3R-WS2, freestanding sheet, 1-layer | HSE06@PBE | EA: 3.3 eV
monoclinic ordered Bi2Se2.5Te0.5 [C2/m], freestanding sheet, 2-layer-thick film | HSE06@PBE | EA: 4.9 eV
Al2O3 [R3m], (11-20) surface, 4.5 Å film | HSE06 | EA: 2.9 eV [experimental value: Al2O3 (phase not stated): electron affinity = 1.92 eV]
cubic ZrSiO4 [F-43m], (110) face, 5.8 Å thick film | r2SCAN | EA: 3.9 eV
monoclinic ordered Hf0.5Ti0.5O2 [P21], (001) face, 5.1 Å thick film | PBEsol | EA: 1.9 eV
rhombohedral ordered AlAs0.5Sb0.5 [R3m], (11-20) face, 8.5 Å thick film | PBEsol | EA: 4.2 eV
rhombohedral ordered InTe0.5Se0.5 [R3m], freestanding sheet, 3-layer-thick film | optB86b-vdW (remark: doubtful) | EA: 4.5 eV
rhombohedral SnHgS2 [R3m], freestanding sheet, 1-layer | HSEsol (remark: doubtful) | EA: 6.2 eV
rhombohedral InAlAsBi [R3m], (11-20) face, 6.7 Å thick film | r2SCAN | EA: 4.4 eV
Sb2SeTe2, neutral Vac_Se in a sheet, supercell of 35 atoms | PBEsol (remark: doubtful) | EA: 4.6 eV
trigonal ordered Ga0.5Al0.5N [P3m1], (11-20) face, 6.3 Å thick film | PBEsol | EA: 3.6 eV
GaAl2Sb3 [Imm2], (010) surface, 13.2 Å film | HSE06@PBE | EA: 3.9 eV
MoWTe4, sheet | PBE | EA: 3.1 eV
alpha-quartz SiO2, (0001) face, 5.5 Å thick film | PW91 | EA: 4.8 eV [experimental value: SiO2 (amorphous): electron affinity = 0.9 eV (298 K)]
trigonal GaAl2AsSb2 [P3m1], (11-20) face, 8.6 Å thick film | PBE | EA: 4.0 eV
tetragonal YAgTe2 [P-421m], (100) face, 3.5 Å thick film | HSE06@PBE | EA: 3.6 eV